DFT results

Within r2SCAN+U, MoCoNi2O6 [P-1] is found to have an average volume per atom of 10.8 A^3/atom.
Pt5CrNb [Cm] was studied in DFT (r2SCAN), where its average volume per atom equals 15.3 A^3/atom.